DFT results

Q: What does hybrid DFT (HSE06) give for orthorhombic zinc germanium nitride?
A: The calculated widest band gap in the vicinity of the Fermi level is 3.277 eV and the calculated gap between the highest occupied and lowest unoccupied levels is 3.277 eV.
Experimentally, it has a band gap of 3.4 eV (vapor-liquid-solid grown, photoluminescence).

Q: What does hybrid DFT (HSE06) give for Al5InAs6 (C2, monoclinic)?
A: The calculated widest band gap in the vicinity of the Fermi level is 2.093 eV and the calculated gap between the highest occupied and lowest unoccupied levels is 2.093 eV.

Task: estimate the DFT (r2SCAN) result for CdAgCsTe2 (I-4m2, tetragonal).
Answer: calculated widest band gap in the vicinity of the Fermi level 1.407 eV and calculated gap between the highest occupied and lowest unoccupied levels 1.407 eV

Task: estimate the hybrid DFT (HSE06) result for Mg2Cd2S3Se (P3m1).
Answer: calculated widest band gap in the vicinity of the Fermi level 2.376 eV and calculated gap between the highest occupied and lowest unoccupied levels 2.376 eV